Computed values

DFT-r2SCAN run on (332)-oriented tetragonal Ta2Si surface [I4/mcm] finished: E_surf = 2.77 J m⁻²
r2SCAN+rVV10 run on (001)-oriented tetragonal Ta2S surface [P4/nmm] finished: E_surf = 0.36 J m⁻²